Computed values

tetragonal Ti₅Co₄Zn (space group P4/mmm) | r2SCAN | Bader partial charge averaged over Ti sites 1.27 e | Bader partial charge averaged over Co sites -1.33 e | Bader partial charge averaged over Zn sites -1.03 e
cubic Rb₄Mg₃SnCl₁₂ (space group Im3̄m) | r2SCAN+rVV10 | Bader partial charge averaged over Rb sites 0.89 e | Bader partial charge averaged over Mg sites 1.74 e | Bader partial charge averaged over Sn sites 1.39 e | Bader partial charge averaged over Cl sites -0.85 e
tetragonal La₂ScRh₄P₃ (space group P4̄m2) | r2SCAN | Bader partial charge averaged over La sites 1.53 e | Bader partial charge averaged over Sc sites 1.50 e | Bader partial charge averaged over Rh sites -0.61 e | Bader partial charge averaged over P sites -0.70 e
K3Tl2Br5 (space group C2/m) | r2SCAN+rVV10 | Bader partial charge averaged over K sites 0.83 e | Bader partial charge averaged over Tl sites 0.70 e | Bader partial charge averaged over Br sites -0.78 e
monoclinic K₃La₂ScTe₆ (space group C2/m) | r2SCAN+rVV10 | Bader partial charge averaged over K sites 0.79 e | Bader partial charge averaged over La sites 1.75 e | Bader partial charge averaged over Sc sites 1.74 e | Bader partial charge averaged over Te sites -1.27 e
Y8RuCu2 (space group C2/m) | r2SCAN | Bader partial charge averaged over Y sites 1.10 e | Bader partial charge averaged over Ru sites -3.56 e | Bader partial charge averaged over Cu sites -2.62 e
rhombohedral Sr₂CaZn₂Ge₂ (space group R3̄m) | r2SCAN+rVV10 | Bader partial charge averaged over Sr sites 1.10 e | Bader partial charge averaged over Ca sites 1.41 e | Bader partial charge averaged over Zn sites -0.23 e | Bader partial charge averaged over Ge sites -1.31 e
orthorhombic HfNbSb (space group Pnma) | r2SCAN | Bader partial charge averaged over Hf sites 1.24 e | Bader partial charge averaged over Nb sites 0.32 e | Bader partial charge averaged over Sb sites -1.56 e
Na3La3ZrTe8 (space group R-3m) | r2SCAN+rVV10 | Bader partial charge averaged over Na sites 0.85 e | Bader partial charge averaged over La sites 1.74 e | Bader partial charge averaged over Zr sites 1.88 e | Bader partial charge averaged over Te sites -1.21 e
tetragonal Zr₂NbIn (space group P4/mmm) | r2SCAN | Bader partial charge averaged over Zr sites 0.86 e | Bader partial charge averaged over Nb sites -0.70 e | Bader partial charge averaged over In sites -1.02 e
tetragonal Sr₂YbSbBr₃ (space group P4/mmm) | r2SCAN+rVV10 | Bader partial charge averaged over Sr sites 1.49 e | Bader partial charge averaged over Yb sites 1.47 e | Bader partial charge averaged over Sb sites -1.94 e | Bader partial charge averaged over Br sites -0.84 e
In2VTe4 (space group P-3m1) | r2SCAN+rVV10 | Bader partial charge averaged over In sites 0.79 e | Bader partial charge averaged over V sites 1.09 e | Bader partial charge averaged over Te sites -0.67 e
orthorhombic YbAu₃ (space group Pmmn) | r2SCAN | Bader partial charge averaged over Yb sites 1.57 e | Bader partial charge averaged over Au sites -0.52 e
orthorhombic strontium monosilicide (space group Pnma) | r2SCAN | Bader partial charge averaged over Sr sites 1.28 e | Bader partial charge averaged over Si sites -1.28 e
NiPt (space group P-6m2) | r2SCAN | Bader partial charge averaged over Ni sites 0.36 e | Bader partial charge averaged over Pt sites -0.36 e
orthorhombic calcium tellurite (space group Pnma) | r2SCAN | Bader partial charge averaged over Ca sites 1.63 e | Bader partial charge averaged over Te sites 2.29 e | Bader partial charge averaged over O sites -1.31 e